DFT results

Compound, Space group, System, Theory, Remark, Result
YMg, "Pm-3m, No. 221", same cell size and shape as YZn, DFT (PBEsol), without LO-TO splitting, ω_max(Γ) 289 cm^-1
Ta4WTiC6, "C2/m, No. 12", +2.4% (100) biaxial strain, PET-MAD-S 1.6 (machine-learned potential), -, volume 11.1 Å^3/atom
Fe2Pt3Ni, "P2/m, No. 10", "[001], [010] shear strain component = +1.5%", DFT (PBE), -, calculated bandgap energy 0.00 eV
Bi2AlFeO6, R3, -, PBE+U, not the ground state, largest single-site spin moment (m_max) 4.110 μ_B